Simulation summary

DFT-PBE gives mercury incorporated on the lithium sublattice in LiAlPI (#160) (1 in 7) an average DOS within approximately ±0.4 eV of the Fermi level of 0.202 states/eV per atom.

DFT (r2SCAN) predicts that palladium incorporated on the platinum sublattice (site 4 of 4) in Zr3TiPt4Si4 (#6) (1 in 8) has a cell parameter a of 6.569 angstrom, a b lattice parameter of 3.881 angstrom, a unit-cell edge length c of 7.516 angstrom, an average distance from the dopant site to its 12 nearest neighbors of 2.813 angstrom and a relative variation of the volume per atom of 0.006 %.

DFT-PBEsol gives a film with its surfaces parallel to the (110) planes of PdNi (about 9 Å thick ({100} on the underlying cubic axes), with Pt for the outermost Pd) a work function φ of 5.44 eV.

AM05 predicts that a nanosheet of GaTeCl has an electron affinity χ of 3.97 eV.

DFT-PBEsol predicts that a neutral N interstitial in TiN (I4/mmm) (under -4.5% of biaxial strain in the (001) plane, 32-atom cell) has an average DOS within approximately ±0.4 eV of the Fermi level of 0.333 states/eV per atom.

DFT-PBEsol predicts that a neutral Ga vacancy in wurtzite GaP (P63mc) (36-atom cell) has a mean outward NN displacement Δr around the defect of -0.184 angstrom and a displacement d_max of the most displaced host atom of 0.235 angstrom.

DFT-PBEsol gives the (001) surface of NiSi (Pmmn) (9.4 Å film) an average DOS within approximately ±0.2 eV of the Fermi level of 0.478 states/eV per atom.

DFT-PBEsol predicts that the (100) surface of ZrTiO4 (I-4m2) (5.8 Å film) has a surface formation energy of 0.79 J/m2.